Computed values

Calculations on a single Ag adatom on bare GaAs(110) with transition-state theory on r²SCAN+rVV10 (remark: this method missed its lab check on barriers; a lower route may have been missed; the prefactor is assumed, and may be tenfold off) yield a Γ_hop per path in the easiest direction at 25 °C of 2.1e+08 s⁻¹, a Γ_hop per path in the easiest direction at 100 °C of 1.2e+09 s⁻¹, a Γ_hop per path in the easiest direction at 250 °C of 8.9e+09 s⁻¹ and a Γ_hop per path in the easiest direction at 400 °C of 2.7e+10 s⁻¹. With transition-state theory on r²SCAN+rVV10, we obtain for an individual Nb atom on an uncovered TiC(100) substrate (remark: this method missed its lab check on barriers) a Γ_hop per path in the easiest direction at 25 °C of 0.19 s⁻¹, a Γ_hop per path in the easiest direction at 100 °C of 110 s⁻¹, a Γ_hop per path in the easiest direction at 250 °C of 170000 s⁻¹ and a Γ_hop per path in the easiest direction at 400 °C of 1e+07 s⁻¹. With transition-state theory on RPBE with PBEsol's prefactor, we obtain for a single zirconium atom on the (100) face of molybdenum (remark: the same calculation in r2SCAN+rVV10 missed its lab check on barriers) a Γ_hop per path in the easiest direction at 25 °C of 0.069 s⁻¹, a Γ_hop per path in the easiest direction at 100 °C of 38 s⁻¹, a Γ_hop per path in the easiest direction at 250 °C of 50000 s⁻¹ and a Γ_hop per path in the easiest direction at 400 °C of 2.7e+06 s⁻¹. With transition-state theory on PBEsol with r²SCAN+rVV10's prefactor, we obtain for a single Ga atom adsorbed on 4H-SiC(0001) whose top-layer Si atoms each carry one H (remark: the same calculation in r2SCAN+rVV10 missed its lab check on barriers; only a scale, as the barrier is under 3 kT) a Γ_hop per path in the easiest direction at 25 °C of 1.2e+11 s⁻¹, a Γ_hop per path in the easiest direction at 100 °C of 1.9e+11 s⁻¹, a Γ_hop per path in the easiest direction at 250 °C of 3.2e+11 s⁻¹ and a Γ_hop per path in the easiest direction at 400 °C of 4.2e+11 s⁻¹. With transition-state theory on rev-vdW-DF2 with r²SCAN+rVV10's prefactor, we obtain for a single Mn adatom on one-layer WS₂ (remark: the same calculation in r2SCAN+rVV10 missed its lab check on barriers; assumes that the spin changes freely along the path; functionals disagree on its spin) a Γ_hop per path in the easiest direction at 25 °C of 4.7e+07 s⁻¹, a Γ_hop per path in the easiest direction at 100 °C of 4.4e+08 s⁻¹, a Γ_hop per path in the easiest direction at 250 °C of 5.6e+09 s⁻¹ and a Γ_hop per path in the easiest direction at 400 °C of 2.3e+10 s⁻¹. With transition-state theory on RPBE, we obtain for a single Ta adatom on Co(0001) under 1.5% of biaxial compression (remark: not checked against measurements) a Γ_hop per path in the easiest direction at 25 °C of 7.2e+07 s⁻¹, a Γ_hop per path in the easiest direction at 100 °C of 5.6e+08 s⁻¹, a Γ_hop per path in the easiest direction at 250 °C of 5.9e+09 s⁻¹ and a Γ_hop per path in the easiest direction at 400 °C of 2.2e+10 s⁻¹. Calculations on a single chlorine atom on the (100) face of tungsten with transition-state theory on RPBE with r²SCAN+rVV10's prefactor (remark: the same calculation in r2SCAN+rVV10 missed its lab check on barriers; the search for paths was incomplete) yield a Γ_hop per path in the easiest direction at 25 °C of 1.8e+08 s⁻¹, a Γ_hop per path in the easiest direction at 100 °C of 1.4e+09 s⁻¹, a Γ_hop per path in the easiest direction at 250 °C of 1.5e+10 s⁻¹ and a Γ_hop per path in the easiest direction at 400 °C of 5.7e+10 s⁻¹. Calculations on a single indium atom on the (110) face of niobium with transition-state theory on RPBE with r²SCAN+rVV10's prefactor (remark: the same calculation in r2SCAN+rVV10 missed its lab check on barriers; only a scale, as the barrier is under 3 kT) yield a Γ_hop per path in the easiest direction at 100 °C of 1e+11 s⁻¹, a Γ_hop per path in the easiest direction at 250 °C of 2e+11 s⁻¹ and a Γ_hop per path in the easiest direction at 400 °C of 3e+11 s⁻¹. Calculations on a single Ag atom adsorbed on the Rh(111) surface at a biaxial tensile strain of 3% with transition-state theory on PBEsol (remark: not checked against measurements; only a scale, as the barrier is under 3 kT) yield a Γ_hop per path in the easiest direction at 250 °C of 1.4e+11 s⁻¹ and a Γ_hop per path in the easiest direction at 400 °C of 2.4e+11 s⁻¹. Calculations on an isolated Cu atom adsorbed on Pt(111) covered by two pseudomorphic Ru overlayers with transition-state theory on PBEsol with r²SCAN+rVV10's prefactor (remark: not checked against measurements; the added element's arrangement is assumed; only a scale, as the barrier is under 3 kT) yield a Γ_hop per path in the easiest direction at 400 °C of 2.2e+11 s⁻¹. With transition-state theory on r²SCAN+rVV10, we obtain for a single Bi adatom on monolayer 1T-PtSe2 (remark: this method missed its lab check on barriers) a Γ_hop per path in the easiest direction at 25 °C of 1.7e+09 s⁻¹, a Γ_hop per path in the easiest direction at 100 °C of 7.6e+09 s⁻¹, a Γ_hop per path in the easiest direction at 250 °C of 4.2e+10 s⁻¹ and a Γ_hop per path in the easiest direction at 400 °C of 1.1e+11 s⁻¹. Calculations on an individual P atom on an uncovered RuAl(110) substrate with transition-state theory on r²SCAN+rVV10 with rev-vdW-DF2's prefactor (remark: this method missed its lab check on barriers; the program warned about an electronic state; the slab's magnetism may be an artefact) yield a Γ_hop per path in the easiest direction at 25 °C of 2e-09 s⁻¹, a Γ_hop per path in the easiest direction at 100 °C of 4.1e-05 s⁻¹, a Γ_hop per path in the easiest direction at 250 °C of 3.3 s⁻¹ and a Γ_hop per path in the easiest direction at 400 °C of 1700 s⁻¹. Calculations on a single titanium atom on the (100) face of palladium with transition-state theory on RPBE with PBEsol's prefactor (remark: the same calculation in r2SCAN+rVV10 missed its lab check on barriers; the adatom is metastable, as it's lower once it enters or rearranges the surface; the program warned about an electronic state; the slab's magnetism may be an artefact) yield a Γ_hop per path in the easiest direction at 25 °C of 4.4e-10 s⁻¹, a Γ_hop per path in the easiest direction at 100 °C of 1.1e-05 s⁻¹, a Γ_hop per path in the easiest direction at 250 °C of 1.2 s⁻¹ and a Γ_hop per path in the easiest direction at 400 °C of 730 s⁻¹. With transition-state theory on RPBE with r²SCAN+rVV10's prefactor, we obtain for an isolated Ni adatom on strained Cu(100) (in-plane εxx = εyy = −3%) (remark: not checked against measurements) a Γ_hop per path in the easiest direction at 25 °C of 17 s⁻¹, a Γ_hop per path in the easiest direction at 100 °C of 3100 s⁻¹, a Γ_hop per path in the easiest direction at 250 °C of 1.2e+06 s⁻¹ and a Γ_hop per path in the easiest direction at 400 °C of 3.3e+07 s⁻¹. With transition-state theory on rev-vdW-DF2 with r²SCAN+rVV10's prefactor, we obtain for Cu single adatom on anatase TiO₂ (101), no adsorbates (remark: the same calculation in r2SCAN+rVV10 missed its lab check on barriers) a Γ_hop per path in the easiest direction at 25 °C of 1.3e-05 s⁻¹, a Γ_hop per path in the easiest direction at 100 °C of 0.037 s⁻¹, a Γ_hop per path in the easiest direction at 250 °C of 330 s⁻¹ and a Γ_hop per path in the easiest direction at 400 °C of 52000 s⁻¹. Calculations on a single In adatom on Si(111), with one Cl on each top Si atom with transition-state theory on PBEsol with r²SCAN+rVV10's prefactor (remark: the same calculation in r2SCAN+rVV10 missed its lab check on barriers; only a scale, as the barrier is under 3 kT) yield a Γ_hop per path in the easiest direction at 250 °C of 6.8e+10 s⁻¹ and a Γ_hop per path in the easiest direction at 400 °C of 1.3e+11 s⁻¹. With transition-state theory on r²SCAN+rVV10, we obtain for a single Ta atom adsorbed on the Ru(0001) surface at a biaxial tensile strain of 3% (remark: not checked against measurements) a Γ_hop per path in the easiest direction at 25 °C of 3400 s⁻¹, a Γ_hop per path in the easiest direction at 100 °C of 200000 s⁻¹, a Γ_hop per path in the easiest direction at 250 °C of 2e+07 s⁻¹ and a Γ_hop per path in the easiest direction at 400 °C of 2.6e+08 s⁻¹. With transition-state theory on r²SCAN+rVV10, we obtain for a single indium atom on the (0001) face of osmium (remark: this method missed its lab check on barriers; only a scale, as the barrier is under 3 kT) a Γ_hop per path in the easiest direction at 250 °C of 1.6e+11 s⁻¹ and a Γ_hop per path in the easiest direction at 400 °C of 2.6e+11 s⁻¹. With transition-state theory on r²SCAN+rVV10, we obtain for an individual Cl atom on an uncovered InAs(110) substrate (remark: this method missed its lab check on barriers) a Γ_hop per path in the easiest direction at 25 °C of 3.9e+06 s⁻¹, a Γ_hop per path in the easiest direction at 100 °C of 5.2e+07 s⁻¹, a Γ_hop per path in the easiest direction at 250 °C of 9.8e+08 s⁻¹ and a Γ_hop per path in the easiest direction at 400 °C of 5e+09 s⁻¹. With transition-state theory on PBEsol with r²SCAN+rVV10's prefactor, we obtain for a single Ti adatom on one-layer MoTe₂ (remark: the same calculation in r2SCAN+rVV10 missed its lab check on barriers; a closer site of lower spin may have been missed) a Γ_hop per path in the easiest direction at 25 °C of 750 s⁻¹, a Γ_hop per path in the easiest direction at 100 °C of 72000 s⁻¹, a Γ_hop per path in the easiest direction at 250 °C of 1.3e+07 s⁻¹ and a Γ_hop per path in the easiest direction at 400 °C of 2.3e+08 s⁻¹. With transition-state theory on PBEsol with r²SCAN+rVV10's prefactor, we obtain for a single Pt atom adsorbed on the Ir(111) surface at a biaxial tensile strain of 3% (remark: not checked against measurements) a Γ_hop per path in the easiest direction at 25 °C of 5.9e+06 s⁻¹, a Γ_hop per path in the easiest direction at 100 °C of 7.9e+07 s⁻¹, a Γ_hop per path in the easiest direction at 250 °C of 1.5e+09 s⁻¹ and a Γ_hop per path in the easiest direction at 400 °C of 7.8e+09 s⁻¹. Calculations on a single S adatom on one-layer WSe₂ with transition-state theory on r²SCAN+rVV10 (remark: this method missed its lab check on barriers; the search for paths was incomplete; a saddle lies slightly off the traced path; assumes that the spin changes freely along the path) yield a Γ_hop per path in the easiest direction at 25 °C of 1e-07 s⁻¹, a Γ_hop per path in the easiest direction at 100 °C of 0.0012 s⁻¹, a Γ_hop per path in the easiest direction at 250 °C of 48 s⁻¹ and a Γ_hop per path in the easiest direction at 400 °C of 18000 s⁻¹. With transition-state theory on RPBE with r²SCAN+rVV10's prefactor, we obtain for a single phosphorus atom on the (100) face of silver (remark: the same calculation in r2SCAN+rVV10 missed its lab check on barriers) a Γ_hop per path in the easiest direction at 25 °C of 0.00022 s⁻¹, a Γ_hop per path in the easiest direction at 100 °C of 0.43 s⁻¹, a Γ_hop per path in the easiest direction at 250 °C of 2400 s⁻¹ and a Γ_hop per path in the easiest direction at 400 °C of 280000 s⁻¹. Calculations on a lone Ni adatom on an octahedrally coordinated (1T) SnS₂ monolayer with transition-state theory on rev-vdW-DF2 with r²SCAN+rVV10's prefactor (remark: the same calculation in r2SCAN+rVV10 missed its lab check on barriers) yield a Γ_hop per path in the easiest direction at 25 °C of 9.2e-12 s⁻¹, a Γ_hop per path in the easiest direction at 100 °C of 6.3e-07 s⁻¹, a Γ_hop per path in the easiest direction at 250 °C of 0.21 s⁻¹ and a Γ_hop per path in the easiest direction at 400 °C of 240 s⁻¹. Calculations on a single Mg adatom on TiN(111), with a full layer of NH in the places of the next N with transition-state theory on RPBE with r²SCAN+rVV10's prefactor (remark: the same calculation in r2SCAN+rVV10 missed its lab check on barriers; an idealized termination) yield a Γ_hop per path in the easiest direction at 25 °C of 6000 s⁻¹, a Γ_hop per path in the easiest direction at 100 °C of 400000 s⁻¹, a Γ_hop per path in the easiest direction at 250 °C of 4.9e+07 s⁻¹ and a Γ_hop per path in the easiest direction at 400 °C of 7e+08 s⁻¹. Calculations on a single Ag adatom on θ-TaN(0001), with a full layer of NH in the places of the next N with transition-state theory on RPBE (remark: the same calculation in r2SCAN+rVV10 missed its lab check on barriers; the search for paths was incomplete; an idealized termination; the prefactor is assumed, and may be tenfold off; only a scale, as the barrier is under 3 kT) yield a Γ_hop per path in the easiest direction at 25 °C of 6e+12 s⁻¹, a Γ_hop per path in the easiest direction at 100 °C of 7.5e+12 s⁻¹, a Γ_hop per path in the easiest direction at 250 °C of 1.1e+13 s⁻¹ and a Γ_hop per path in the easiest direction at 400 °C of 1.4e+13 s⁻¹. Calculations on Ge₁ on bare wurtzite ZnO(101̄0) with transition-state theory on r²SCAN+rVV10 (remark: this method missed its lab check on barriers; a lower site may have been missed; the adatom is metastable, as it's lower once it enters or rearranges the surface; the prefactor is assumed, and may be tenfold off) yield a Γ_hop per path in the easiest direction at 25 °C of 5.8e+08 s⁻¹, a Γ_hop per path in the easiest direction at 100 °C of 3e+09 s⁻¹, a Γ_hop per path in the easiest direction at 250 °C of 1.9e+10 s⁻¹ and a Γ_hop per path in the easiest direction at 400 °C of 5.4e+10 s⁻¹.